LDA on r²SCAN+rVV10 geometries predicts that an unsupported 10-cation-layer (111) slab cleaved from ferroelectric o-HfO2 (Pca21) (spontaneous polarization along c, positive termination takes up 1 OH⁻ and negative termination 1 H⁺, both per 45 Å²) (remark: not checked against measurements; sensitive to the arrangement of H) has a vacuum level at the polarization's positive face minus that at its negative face of 0.73 eV.